rVV10 gives ScBiSb2Se6 (space group No. 8) a formation enthalpy of -0.6 eV per atom.